Calculated properties

Task: estimate the r2SCAN+rVV10 result for In15Bi4Sb (P4/mmm).
Answer: average volume per atom 27 Å³ per atom

Task: estimate the r2SCAN+rVV10 result for Sb3SeBr4Cl3 (P3m1, trigonal).
Answer: average volume per atom 31 Å³ per atom

Task: estimate the DFT (r2SCAN) result for Cu2ZrTeSe2 (C2/m, monoclinic).
Answer: average volume per atom 24 Å³ per atom

Q: What does DFT (r2SCAN) give for BaInGa2Sn (Imm2, orthorhombic)?
A: The average volume per atom is 27 Å³ per atom.

Q: What does r2SCAN+rVV10 give for TlSrSBr (R3m, rhombohedral)?
A: The average volume per atom is 32 Å³ per atom.

Q: What does r2SCAN+rVV10 give for K2NaYCl6 (P21/c)?
A: The average volume per atom is 27 Å³ per atom.

Task: estimate the DFT (r2SCAN) result for CaY2Zn6 (P6/mmm, hexagonal).
Answer: average volume per atom 20 Å³ per atom

Task: estimate the DFT (r2SCAN) result for YNi2B6 (Immm, orthorhombic).
Answer: average volume per atom 9 Å³ per atom

Q: What does r2SCAN+rVV10 give for ScPuI6 (C2/m)?
A: The average volume per atom is 43 Å³ per atom.

Q: What does DFT (r2SCAN) give for Ce2HTe2F (P-6m2, hexagonal)?
A: The average volume per atom is 23 Å³ per atom.

Q: What does DFT (r2SCAN) give for CaRhIrP2 (C2/m, monoclinic)?
A: The average volume per atom is 18 Å³ per atom.

Task: estimate the DFT (r2SCAN) result for TiMnCu4Ga2 (P4/mmm, tetragonal).
Answer: average volume per atom 13 Å³ per atom

Q: What does DFT (r2SCAN) give for Er2Ni2Al (Immm, orthorhombic)?
A: The average volume per atom is 18 Å³ per atom.

Task: estimate the DFT (r2SCAN) result for ScHf4Zn5 (P4/mmm, tetragonal).
Answer: average volume per atom 18 Å³ per atom

Q: What does DFT (r2SCAN) give for ZrTiPdCu (P4mm)?
A: The average volume per atom is 16 Å³ per atom.

Task: estimate the DFT (r2SCAN) result for K2MgU3O11 (R-3c, rhombohedral).
Answer: average volume per atom 14 Å³ per atom

Task: estimate the DFT (r2SCAN) result for Rh2ZnSi (P4/mmm, tetragonal).
Answer: average volume per atom 13 Å³ per atom

Q: What does DFT (r2SCAN) give for V3Cr2Mn (P4/mmm, tetragonal)?
A: The average volume per atom is 13 Å³ per atom.

Q: What does DFT (r2SCAN) give for YNi2In4 (Pnma, orthorhombic)?
A: The average volume per atom is 20 Å³ per atom.

Q: What does r2SCAN+rVV10 give for K2NaLiSe2 (Ibam, orthorhombic)?
A: The average volume per atom is 26 Å³ per atom.

Task: estimate the DFT (r2SCAN) result for KEuFe4P4 (P4/mmm).
Answer: average volume per atom 18 Å³ per atom

Task: estimate the DFT (r2SCAN) result for NiRuZnGe (Pmmm, orthorhombic).
Answer: average volume per atom 13 Å³ per atom

Q: What does r2SCAN+rVV10 give for K2NaPuCl6 (P21/c)?
A: The average volume per atom is 28 Å³ per atom.

Task: estimate the r2SCAN+rVV10 result for Ba5GaI4 (I4/m, tetragonal).
Answer: average volume per atom 43 Å³ per atom

Task: estimate the DFT (r2SCAN) result for Zr3RhPd2Al3 (P-62m, hexagonal).
Answer: average volume per atom 18 Å³ per atom

Task: estimate the DFT (r2SCAN) result for Nb2Si (I4/mcm, tetragonal).
Answer: average volume per atom 16 Å³ per atom

Task: estimate the DFT (r2SCAN) result for NaCeBe2H8 (R-3, rhombohedral).
Answer: average volume per atom 10 Å³ per atom

Q: What does r2SCAN+rVV10 give for FePd2Te6 (C2/m, monoclinic)?
A: The average volume per atom is 25 Å³ per atom.

Q: What does DFT (r2SCAN) give for NbZnAl (Amm2, orthorhombic)?
A: The average volume per atom is 15 Å³ per atom.

Task: estimate the DFT (r2SCAN) result for magnesium germanide (Mg2Ge) (P-62m, hexagonal).
Answer: average volume per atom 20 Å³ per atom

Task: estimate the r2SCAN+U+rVV10 result for C12H18Dy2N2NiO20 (P-1).
Answer: average volume per atom 10 Å³ per atom

Task: estimate the r2SCAN+rVV10 result for Ba2CeInSe5 (Cmc2_1, orthorhombic).
Answer: average volume per atom 31 Å³ per atom